Q: What does MACE-MPA-0 (machine-learned potential) give for Si5C3 [R3m] (+2% uniaxial strain along [0001], other dimensions held) (remark: without LO-TO splitting)?
A: The highest-frequency Γ mode without LO–TO splitting is 652 cm^-1.

Task: estimate the DFT (PBEsol) result for AlBiO3 [C2/m].
Answer: maximum zone-centre vibrational frequency of the computational cell 638.2 cm^-1

Q: What does DFT (PBEsol) give for Rb<sub>2</sub>CaMgF<sub>6</sub> [Fm-3m, No. 225]?
A: The m<sub>e</sub>* is 0.48 mₑ.

Task: estimate the optB88-vdW result for NbGeAs [I4mm, No. 107].
Answer: E<sub>form</sub> -0.25 eV atom⁻¹

Task: estimate the DFT (PBEsol) result for AuCuGa<sub>2</sub>O<sub>4</sub> [P-6m2, No. 187] (under 4 GPa pressure) (remark: without LO-TO splitting).
Answer: highest-frequency Γ mode without LO–TO splitting 748 cm^-1

Task: estimate the rVV10 result for ScFBrI [R3m].
Answer: bulk modulus B 35 GPa

Q: What does r2SCAN meta-GGA give for chalcopyrite ZnGeP<sub>2</sub> [I-42d, No. 122]?
A: The E<sub>form</sub> is -0.29 eV atom⁻¹.
Experiment gives it a formation enthalpy of -96.7 kJ/mol.

Q: What does r2SCAN meta-GGA give for Ba4SiGeS4Se4 [Pm] (-0.75% uniaxial strain along [010])?
A: The strain energy is 0.295 meV atom⁻¹ and the σ (uniaxial, tension positive) is -0.432 GPa.

Q: What does r2SCAN meta-GGA give for Cs<sub>2</sub>TeI<sub>4</sub> [I4/mmm, No. 139]?
A: The hole conductivity effective mass (directional harmonic mean) is 4.454 mₑ.

Q: What does r2SCAN+D3(BJ)-ATM give for MgCd<sub>2</sub>Zn<sub>3</sub>S<sub>6</sub> [P3m1, No. 156] (remark: doubtful: it includes the strain energy of another functional's geometry)?
A: The E<sub>form</sub> is -1.06 eV atom⁻¹.

Task: estimate the r2SCAN+D3(BJ)-ATM+SOC result for Heusler ScCu2In [Fm-3m] (+2% biaxial strain in the (001) plane).
Answer: density of electronic states g(E) within roughly 0.2 eV on either side of the Fermi level 0.350 states/eV per atom, average Fermi velocity 6.133 10⁵ m/s, strain energy 5.338 meV atom⁻¹ and direction-averaged in-plane stress σ<sub>ip</sub> (positive for tension) 2.631 GPa

Q: What does r2SCAN meta-GGA give for Ga<sub>4</sub>Te<sub>3</sub>Se<sub>3</sub> [P1, No. 1]?
A: The E<sub>form</sub> is -0.55 eV atom⁻¹.